{"compound": "Ru(10-10) (clean surface)", "system": "MoCl5 adsorbed, 0.92 nm² cell", "method": "rev-vdW-DF2//r2SCAN+rVV10", "remark": "this method missed its lab check on desorption; its electronic state is in doubt; r2SCAN+rVV10's magnetism here may be an artefact", "E_ads of the molecule (negative = bound) [eV]": -6.97}
{"compound": "bare TiN(100)", "system": "tricarbonyl(trimethylenemethane)ruthenium adsorbed on a full inhibitor layer of diethyl sulfide (bound by Et2S → C2H5S* + C2H5*; 2.2 per nm²), less one molecule per cell,, 1.78 nm² cell", "method": "rev-vdW-DF2//r2SCAN+rVV10", "remark": "not checked against measurements", "E_ads of the molecule (negative = bound) [eV]": -0.90}